- Nb2VO7 (P1): r2SCAN+U+rVV10 formation enthalpy -2.79 eV/atom
- PdSi6 (R-3m): r2SCAN formation enthalpy -0.10 eV/atom
- NaSrP (P4/nmm, tetragonal): BEEF-vdW formation enthalpy -0.82 eV/atom
- K$_5$Sr$_3$Nb$_4$Mo$_4$O$_{24}$ (C2, monoclinic): r2SCAN formation enthalpy -2.67 eV/atom